Within GGA-PBEsol, a titanium-on-scandium substitution (next to 3 As, 3 Ga and 2 Sc) in scandium gallium arsenide (Sc10Ga3As3) [P-62m] (5% Ti-doped) (remark: doubtful: the average over energy may be far from the value at the Fermi level itself, and can even change the other way) is found to have an average DOS within approximately ±0.4 eV of the Fermi level of 0.795 states/eV per atom.
Neutral titanium on the antimony site in hafnium titanium gallium antimonide (Hf3Ti7Ga3Sb3) [P-62m] (cell size N_atoms = 32) was studied in r2SCAN+SOC, where its average DOS within approximately ±0.4 eV of the Fermi level equals 0.758 states/eV per atom.
Within r²SCAN, a scandium-on-yttrium substitution (next to 4 Au and 4 Ga) in Y-Au-Ga compound Y3Au2Ga [P4/mmm] (1 out of 12) is found to have an average DOS within approximately ±0.4 eV of the Fermi level of 0.557 states/eV per atom.
Within MS0, the Hf-V-Mo compound Hf3V8Mo [Cm] is found to have an average DOS within approximately ±0.4 eV of the Fermi level of 1.508 states/eV per atom.
Within vdW-DF2, a tellurium-on-selenium substitution in silver copper selenide (AgCu8Se6) [R-3] (1 out of 12) is found to have an average DOS within approximately ±0.4 eV of the Fermi level of 0.536 states/eV per atom.
the Sr-Ag-In compound Sr5Ag2In [Fmmm] was studied in rMS-RPBEl, where its average DOS within approximately ±0.4 eV of the Fermi level equals 0.768 states/eV per atom.
An yttrium-on-barium substitution (next to 5 Ba and 4 Ga) in Ba-Au-Ga compound Ba4AuGa [P4/mmm] (1 out of 16) was studied in SOGGA11, where its average DOS within approximately ±0.4 eV of the Fermi level equals 0.932 states/eV per atom.
Sb substituting for Sn in Si2GeSn [Imm2] (1 in 8) was studied in vdW-DF2, where its average DOS within approximately ±0.4 eV of the Fermi level equals 0.186 states/eV per atom.
ordered NbSnTe2.5S0.5Se [Cm] was studied in r2SCAN-L, where its average DOS within approximately ±0.4 eV of the Fermi level equals 0.397 states/eV per atom.
ordered TiTa0.5Nb0.5N2 [I4/mmm] was studied in GGA-PBEsol, where its average DOS within approximately ±0.4 eV of the Fermi level equals 0.435 states/eV per atom.
Within HSE06, Zn substituting for Mn in MnGaGe [P4/nmm] (1 in 8) is found to have an average DOS within approximately ±0.4 eV of the Fermi level of 0.288 states/eV per atom, a spin polarization near EF of -3.98 %, a net spin magnetization integrated over the cell of 27.11 μ_B and a maximum local spin moment of 4.130 μ_B.
Within HSE06, Ti2NbMo5 [I4/mmm] is found to have an average DOS within approximately ±0.4 eV of the Fermi level of 0.878 states/eV per atom.